Pb2ZrSnO6 in No. 123
functional: WC
calculated band gap: 2.37 eV

TiPtSe2Te2 in No. 164, pressure: 1 GPa
functional: HSE06
calculated band gap: 0.00 eV

LaLuO3 in No. 11
functional: HSE06@PBE
calculated band gap: 5.89 eV
expt.: LaLuO3 (perovskite, Pnma): optical gap = 5.6 eV

CuAu-I GaAlAs2, +2% (001) biaxial strain
functional: GW (G0W0@PBE)
calculated band gap: 1.27 eV